## gas-phase ligand exchange Rh(EtCp)(cod) + AlH3 → RhH(cod) + AlH2(EtCp), cod: 1,5-cyclooctadiene
ωB97M-V//ωB97X-D3(BJ) results
remark: not checked against measurements; one step's saddle wasn't found in DFT
H(TS) − ΣH(isolated starting reactants) at 298 K for step 1 of 2 on the singlet path: 12.6 kJ/mol

## Ga<sub>2</sub>O<sub>3</sub> in the amorphous state, Ga atom (neighbours O at 1.83, 1.83, 1.86 and 1.88 Å; nearest metal Ga at 2.82 Å; 4.97 Å from the defect) at an O vacancy holding one H (charge 0; as H on metal; the missing O was bonded to 3 Ga; nearest metals Ga at 1.9 Å, Ga at 2.1 Å, Ga at 2.3 Å, Ga at 3.1 Å and Ga at 3.1 Å)
HSE06 on r²SCAN geometries results
remark: not checked against measurements; a learned potential made the glass; this method's Ga and In couplings were 30 to 70% too small in two measured radicals; the isotropic part lacks core polarization; this form is never the stable one in HSE06
isotropic component of the ⁶⁹Ga hyperfine coupling tensor: 102 MHz
⁶⁹Ga principal hyperfine coupling (smallest in magnitude): 98.0 MHz
⁶⁹Ga HFC tensor principal value of intermediate magnitude: 99.0 MHz
largest-magnitude principal value of the ⁶⁹Ga hyperfine tensor: 109 MHz